{"compound": "BaSr2TiMoO8", "space_group": "R3m", "method": "PBE", "remark": "doubtful: the cell and its end members may not have kept one structure", "mixing enthalpy with respect to R3m Ba3TiMoO8 and R3m Sr3TiMoO8 [meV atom⁻¹]": 9.732}